Task: estimate the rev-vdW-DF2 result for the reaction Ru(Cp)* → Ru(cyclo[CCHCHCHCH])* + H* on Ru(0001).
Answer: C-H bond length in the transition state (breaking bond) 1.51 Å, rigid-slab imaginary frequency at the first-order saddle point, given as a positive number 772 1/cm, Bader charge on the adsorbate in the transition state (net) -0.07 e and zero-point vibrational energy correction to the forward reaction barrier -0.17 eV